{"compound": "interstitial H near the interface of SiO2 on Si0.75Ge0.25(110) strained to Si", "system": "amorphous SiO2 layer, 0.4 Å away from interface 1, bonded to 1 silicon atom(s) when the charge is +1 and 1 when it is -1", "method": "DFT-HSE06", "remark": "one site in one model; one charge is only metastable; this method missed its lab check", "energy of the +1/0 transition level relative to the valence-band edge of Si0.75Ge0.25 [eV]": 1.05, "depth of the (+1/0) level below the Si0.75Ge0.25 conduction band minimum [eV]": -0.15, "+1/0 trap level above the valence band edge of amorphous SiO2 [eV]": 4.86, "E_CBM(a-SiO2) − ε(+1/0) [eV]": 2.61}
{"compound": "C on Si's site with added H near the interface of pseudomorphic Si0.75Ge0.25 on Si(001)", "system": "3.4 Å into the Si0.75Ge0.25 from interface 1", "method": "DFT-r2SCAN", "remark": "one site in one model; one charge is only metastable; the same calculation in HSE06 missed its lab check", "energy of the +1/0 transition level relative to the valence-band edge of Si0.75Ge0.25 [eV]": -0.24}
{"compound": "Si vacancy near the interface of a HfO2/SiO2 bilayer on Si0.75Ge0.25(001) strained to match Si", "system": "site 7.3 Å inside Si0.75Ge0.25 from interface 4, where the lower (001) face of Si0.75Ge0.25 meets SiO2, with 1 Ge and 3 Si nearest neighbours", "method": "DFT-HSE06", "remark": "one site in one model; a nearby site is lower; a lower state of another sort isn't counted; includes a wider rearrangement of the stack; not converged with the cell's size; this method missed its lab check", "energy of the -1/-2 transition level relative to the valence-band edge of Si0.75Ge0.25 [eV]": 0.54, "depth of the (-1/-2) level below the Si0.75Ge0.25 conduction band minimum [eV]": 0.37, "-1/-2 trap level above the valence band edge of amorphous HfO2 [eV]": 4.02, "E_CBM(a-HfO2) − ε(-1/-2) [eV]": 1.54, "-1/-2 trap level above the valence band edge of amorphous SiO2 [eV]": 4.59, "E_CBM(a-SiO2) − ε(-1/-2) [eV]": 2.89}